Within PBEsol on HSE06 geometries, an interstitial Al atom (Al$_{i}$) in diamond cubic Si (Fd$\bar{3}$m) (charge +2, spin 1/2, about Td symmetry, nucleus: Si with 4 Si at 2.35 to 2.36 Å, 4.73 Å from the atom with the most spin, mean of 4 alike) (remark: another electronic state than HSE06's; not a gapped ground state in this method; the isotropic part lacks core polarization) is found to have an A$_{iso}$(²⁹Si) of 0.17 MHz and an anisotropic part b of the silicon-29 hyperfine interaction (where A∥ = a + 2b) of 0.00 MHz.